Computed values

According to r2SCAN+rVV10, Na₅AtBr₄ in C2/m has a density of states effective mass for electrons of 0.30 m_0, an effective density of states in the conduction band at 300 K of 4.1e+18 per cm³, an energy separation between the two lowest conduction bands of 2.09 eV, an effective mass of holes of 0.97 m_0, a hole density-of-states effective mass of 4.8 m_0 and a Nv at 300 K of 2.6e+20 per cm³.